DFT results

| Formula | Symmetry | System | Theory | Result |
|---|---|---|---|---|
| LiPtSb | F-43m | wavelength: 633, thickness: 10 | GGA-PBEsol | minimum plasma energy over polarizations 7.04 eV; middle principal plasma frequency normalised by the highest 1; R(633 nm) 84 %; plasmonic quality factor −ε_1/ε_2 at 633 nm 2.98; L* 86; red–green coordinate a* 0.00 |
| CsGeF3 | P21/m | - | r2SCAN meta-GGA | ion-clamped dielectric constant 2.32; minimum optical phonon frequency at q = 0 35 cm-1; highest Γ-point phonon frequency including LO–TO splitting 580 cm-1 |
| LaNaGeSe4 | P21 | - | r²SCAN+rVV10 | E_f -1.3 eV atom⁻¹ |
| B4P4N4Se3 | C2/m | - | r²SCAN with independent particles and HSE06's gap, at 589 nm | birefringence at 589 nm (if below the direct band gap) 0.098; refractive index n at 589 nm (below the direct band gap) 2.19 |
| Bi2Po2Te | P-3m1 | - | r²SCAN with spin-orbit coupling | E_inv (r2SCAN, negative for inverted bands) -1.00 eV |
| Na2PtP | Cmcm | - | r²SCAN+rVV10 | decomposition energy ΔE_d (compound minus competing phases) 19 meV atom⁻¹; density of states at the Fermi level 0.59 per eV per atom |
| rock-salt ZrS | Fm-3m | - | r2SCAN meta-GGA | minimum plasma energy over polarizations 9.05 eV; α_sol (flat surface) 11 %; light transmittance τ_v of a layer of thickness 200 nm under daylight illumination 0.0 % |
| Ir2Sc3Si3 | Cmcm | - | r2SCAN meta-GGA | magnetic moment per atom 0.0 μB/atom |
| RhMg2Sr2 | P21/m | wavelength: 633, thickness: 10 | GGA-PBEsol | b* value 5; chroma √(a*² + b*²) 5; α_sol (flat surface) 36 %; light transmittance τ_v of a layer of thickness 10 nm under daylight illumination 42 %; photon-energy span of the hyperbolic band 0.00 eV; reflectivity difference ΔR between polarisations at λ = 633 nm 20 points |
| LiMgHgCd | F-43m | - | r2SCAN meta-GGA | density 7.44 g cm⁻³; cohesive energy per atom 1.42 eV atom⁻¹; density of states at the Fermi level 0.229 per eV per atom |
| ReCaH8 | P1 | - | the learned potential PET-MAD, at its own relaxed structure and not DFT's | volume V after geometry optimisation with a machine-learned force field 8.74 Å³ per atom; MLIP formation energy (MLIP-relaxed structures) -0.202 eV atom⁻¹; energy relative to competing phases from a machine-learning potential at its own optimized geometries 78 meV atom⁻¹ |
| Mg2Ga2Al | Fdd2 | - | r2SCAN meta-GGA | E_f -0.1 eV atom⁻¹ |
| LuOI | P4/nmm | - | r²SCAN+D4, averaged at 300 K | ⟨m_h*⟩ 0.67 m0 |
| H5IO3 | P21 | - | r²SCAN+D4 | magnetic moment per atom 0.0 μB/atom |
| Ti2LaO5F | Cm | - | HSE06 hybrid DFT | calculated electronic band gap 4.8 eV |
| LiMg2Ga2 | P4/m | wavelength: 250, thickness: 10 | PBEsol, from the optical spectrum | intraband plasma frequency 6.38 eV |